compound, case, functional, remark, highest filled level relative to the wurtzite phase's (aligned at the anions) [eV], lowest empty level relative to the wurtzite phase's (aligned at the anions) [eV]
zinc blende AlN co-doped with 4.17% Sr and 4.17% Ti on the cation sites, "cell and ions relaxed to zero stress, single Al44Sr2Ti2N48 SQS cell", HSE06 on r2SCAN+rVV10 geometries, not checked against measurements, 0.59, -0.48
"Na+Al co-substituted rocksalt ZnO (cation-site fractions: 25% Na, 25% Al)", "cell and ions relaxed to zero stress, single Zn24Na12Al12O48 SQS cell", HSE06 on r2SCAN+rVV10 geometries, not checked against measurements, -0.89, 0.72
"(Ca, Nb) co-doped layered hexagonal GaN with 8.33% Ca and 4.17% Nb on the cation sites, layers held flat", "cell and ions relaxed to zero stress, single Ga42Ca4Nb2N48 SQS cell", HSE06 on r2SCAN+rVV10 geometries, not checked against measurements, 0.31, -0.01
layered hexagonal (held flat) AlN with Li on 12.5% of the cation sites and P on 12.5% of the cation sites, "stress-free, one quasi-random Al36Li6P6N48 cell", HSE06 on r2SCAN+rVV10 geometries, not checked against measurements, 0.28, 0.06
zinc blende AlN with In on 8.33% of the cation sites and Gd on 8.33% of the cation sites, "stress-free, one quasi-random Al40In4Gd4N48 cell", HSE06 on r2SCAN+rVV10 geometries, not checked against measurements; 4f levels left out, -0.18, -0.26
rock salt AlN with Mg on 18.8% of the cation sites and compensating vacancies on 6.25% of the N sites, "stress-free, one quasi-random Al39Mg9N45 cell", HSE06 on r2SCAN+rVV10 geometries, not checked against measurements, 0.65, 1.44
"NaCl-type ZnO with Ga on 12.5% of cation sites, compensated by 6.25% cation-site vacancies", "cell and ions relaxed to zero stress, single Zn39Ga6O48 SQS cell", HSE06 on r2SCAN+rVV10 geometries, not checked against measurements, -0.10, 0.26
"layered hexagonal phase of Zn0.67Mg0.33O with a calcium cation fraction of 8.33%, constrained to stay flat", "cell and ions relaxed to zero stress, single Zn28Mg16Ca4O48 SQS cell", HSE06 on r2SCAN+rVV10 geometries, not checked against measurements, 0.34, 0.12
"zirconium-doped, cation-deficient Zn0.67Mg0.33O, hexagonal BN-like polymorph with planarity enforced, 2.08% dopant and 2.08% compensating vacancies on cation sites", "cell and ions relaxed to zero stress, single Zn30Mg16ZrO48 SQS cell", HSE06 on r2SCAN+rVV10 geometries, not checked against measurements, -0.05, 0.09
"layered hexagonal phase of GaN with an iron cation fraction of 8.33%, constrained to stay flat", "cell and ions relaxed to zero stress, single Ga44Fe4N48 SQS cell", HSE06 on r2SCAN+rVV10 geometries, not checked against measurements, 0.35, -0.21
zinc blende GaN co-doped with 25% Mg and 25% Ge on the cation sites, "cell and ions relaxed to zero stress, single Ga24Mg12Ge12N48 SQS cell", HSE06 on r2SCAN+rVV10 geometries, not checked against measurements, -0.07, -0.06
"(Li, Ta) co-doped layered hexagonal AlN with 12.5% Li and 12.5% Ta on the cation sites, layers held flat", "cell and ions relaxed to zero stress, single Al36Li6Ta6N48 SQS cell", HSE06 on r2SCAN+rVV10 geometries, not checked against measurements, 0.33, 0.29
"(Mg, Si) co-doped layered hexagonal Al0.67Sc0.33N with 4.17% Mg and 4.17% Si on the cation sites, layers held flat", "cell and ions relaxed to zero stress, single Al28Sc16Si2Mg2N48 SQS cell", HSE06 on r2SCAN+rVV10 geometries, not checked against measurements, 1.13, -0.41
rock salt Al0.75Sc0.25N with Si on 2.08% of the cation sites and C on 2.08% of the anion sites, "stress-free, one quasi-random Al35Sc12SiCN47 cell", HSE06 on r2SCAN+rVV10 geometries, not checked against measurements, 0.64, -0.66
layered hexagonal (held flat) GaN with Be on 8.33% of the cation sites and Ge on 8.33% of the cation sites, "stress-free, one quasi-random Ga40Be4Ge4N48 cell", HSE06 on r2SCAN+rVV10 geometries, not checked against measurements, 0.37, -0.07